Task: estimate the PBEsol result for Ag1 Br1 Cl1 Na1 [R3m, rhombohedral] ((0001)-plane biaxial strain: +1.5%).
Answer: relative change in the (0001) interplanar spacing -1.935 %

Task: estimate the PBE result for LaY [R-3m].
Answer: lattice parameter along the a axis 3.679 Å, c 17.67 Å, D_calc 5.480 g/cc and avg. NN distance r_NN 3.631 Å

Q: What does MACE-MPA-0 (machine-learned potential) give for ordered AgIn0.5Ga0.5Te2 [Ama2, orthorhombic]?
A: The volume is 34 Å³ per atom.

Q: What does r2SCAN give for Bi2 Cl1 Dy1 O4 [P4/mmm, tetragonal]?
A: The maximum spin magnetic moment on a single atom is 4.840 μ_B.